Calculations on the (0001) face of hexagonal diamond (C) (H-capped slab of thickness 8.3 Å) with HSE06@PBE yield a calculated band gap of 3.23 eV. As measured, bulk C (diamond) has a band gap of 5.5 eV (indirect, CVD diamond, EELS).
With PW91, we obtain for the (001) face of Al2CuMg [#63] (10.7 Å thick layer) a work function of 4.24 eV.
With r2SCAN, we obtain for a neutral hafnium antisite on the antimony site in HfSrSb2Te2 [#99] (vs. pure elements, 24 atoms/cell) a formation energy of -0.03 eV.
With PBEsol, we obtain for the (100) surface of PdNiGe2 [Pmn21] (7.1 Å film) a work function of 4.53 eV.
Calculations on a (110)-oriented film of FeNi (thickness ≈ 9 Å, indexed as {100} in the underlying cubic cell, Ru substituted for the outermost Fe) with PBE (remark: doubtful) yield a density of states within about 0.2 eV of the Fermi level of 1.113 states/eV per atom and a spin polarisation near the Fermi level of -18.35 %.
Calculations on a sheet of HfZr2S6 with r2SCAN yield an electron affinity of 5.18 eV.
Calculations on the (11-20) face of AlGaNP [#160] (7.1 Å thick layer) with LDA yield an ionization energy of 5.48 eV.
Calculations on MoTaW14 [#121] with GFN1-xTB (tight binding) yield a shear modulus (Hill average) of 77.81 GPa, a Young's modulus (Hill average) of 213.3 GPa, a highest zone-centre vibration of the computed cell of 405.9 cm⁻¹ and an energy of mixing from W7Mo and W7Ta in the P-4m2 structure of -51.34 meV/atom.
With PBEsol, we obtain for bismuth replacing silicon in alpha-cristobalite SiO2 [#92] (substituted fraction x = 1/8) a lattice constant a of 5.073 Å, a lattice constant c of 7.353 Å and a mean distance from the doped site to its 4 nearest neighbours of 2.098 Å.
Calculations on the (001) face of ScB12 [#225] (3.7 Å thick layer) with optB88-vdW (remark: doubtful: it includes the strain energy of another functional's geometry) yield a surface energy of 3.95 J/m2.
Calculations on gallium replacing germanium (next to 6 Ge, 2 Ti and 4 W) in TiWGe2 [#25] (Ga doping level: 25%) with optB88-vdW yield a density of states within about 0.4 eV of the Fermi level of 0.515 states/eV per atom.
Calculations on a freestanding sheet of 1T-SnSSe (number of layers: 2) with PBE+D3(BJ) yield a cleavage energy of 0.36 J/m2.